{"compound": "wurtzite CdSe", "space_group": "P63mc", "system": "interstitial Na", "method": "a hydrogen-like model (on r²SCAN's band mass)", "remark": "a hydrogen-like estimate", "depth of the donor charge transition level from the CBM [eV]": 0.02, "deepest defect level measured from the nearest band edge [eV]": 0.02}
{"compound": "Ca3SbBO3", "space_group": "P63/mmc", "system": "point defect Ag_i", "method": "r²SCAN, against HSE06's band edges", "depth of the donor charge transition level from the CBM [eV]": 0.86, "acceptor transition level relative to the valence band maximum [eV]": 2.23, "deepest defect level measured from the nearest band edge [eV]": 0.86}
{"compound": "beta-CuSCN", "space_group": "P63mc", "system": "point defect Pb_S", "method": "r²SCAN, against HSE06's band edges", "depth of the donor charge transition level from the CBM [eV]": 2.15, "acceptor transition level relative to the valence band maximum [eV]": 2.18, "deepest defect level measured from the nearest band edge [eV]": 1.04}
{"compound": "Cu2Al2Se3S", "space_group": "C2", "system": "interstitial Cu", "method": "r²SCAN, against HSE06's band edges", "depth of the donor charge transition level from the CBM [eV]": 0.45, "acceptor transition level relative to the valence band maximum [eV]": 2.01, "deepest defect level measured from the nearest band edge [eV]": 0.45}
{"compound": "InAlN2", "space_group": "Pna21", "system": "point defect Mg_i", "method": "a hydrogen-like model (on r²SCAN's band mass)", "remark": "a hydrogen-like estimate", "depth of the donor charge transition level from the CBM [eV]": 0.03, "deepest defect level measured from the nearest band edge [eV]": 0.12}
{"compound": "CuHg2InSe4", "space_group": "Cm", "system": "point defect Na_i", "method": "a hydrogen-like model (on r²SCAN+rVV10's band mass)", "remark": "a hydrogen-like estimate", "depth of the donor charge transition level from the CBM [eV]": 0.01, "deepest defect level measured from the nearest band edge [eV]": 0.01}
{"compound": "OsSe2", "space_group": "Pnnm", "system": "point defect H_i", "method": "a hydrogen-like model (on r²SCAN's band mass)", "remark": "a hydrogen-like estimate", "depth of the donor charge transition level from the CBM [eV]": 0.01, "deepest defect level measured from the nearest band edge [eV]": 0.01}
{"compound": "Ba7SrTi8O24", "space_group": "I4mm", "system": "interstitial H", "method": "a hydrogen-like model (on r²SCAN's band mass)", "remark": "a hydrogen-like estimate", "depth of the donor charge transition level from the CBM [eV]": 0.00, "deepest defect level measured from the nearest band edge [eV]": 0.00}